First-principles data

Formula; Symmetry; System; Functional; Result
SrB2H6; #148; -; DFT-r2SCAN; "strongest Raman line between 1500 and 3000 cm⁻¹ 2338 cm⁻¹; scattering efficiency of the strongest Raman line between 1500 and 3000 cm⁻¹ 477.2 10⁻⁹ per cm and steradian; scattering efficiency of all the Raman lines between 1500 and 3000 cm⁻¹, longitudinal ones aside 873.5 10⁻⁹ per cm and steradian; share of the strongest Raman line between 1500 and 3000 cm⁻¹ in the spectrum's area 47 %"
SrRuH8; #68; window: 1500 3000; DFT-r2SCAN; "strongest Raman line between 1500 and 3000 cm⁻¹ 2109 cm⁻¹; scattering efficiency of the strongest Raman line between 1500 and 3000 cm⁻¹ 1525.2 10⁻⁹ per cm and steradian; scattering efficiency of all the Raman lines between 1500 and 3000 cm⁻¹, longitudinal ones aside 2265.2 10⁻⁹ per cm and steradian; share of the strongest Raman line between 1500 and 3000 cm⁻¹ in the spectrum's area 38 %; highest vibration at Γ, without the longitudinal shift 2109 cm⁻¹"
lithium tetrahydridogallate; #82; -; DFT-r2SCAN; "strongest Raman line between 1500 and 3000 cm⁻¹ 1903 cm⁻¹; scattering efficiency of the strongest Raman line between 1500 and 3000 cm⁻¹ 347.5 10⁻⁹ per cm and steradian; scattering efficiency of all the Raman lines between 1500 and 3000 cm⁻¹, longitudinal ones aside 519.5 10⁻⁹ per cm and steradian; share of the strongest Raman line between 1500 and 3000 cm⁻¹ in the spectrum's area 43 %"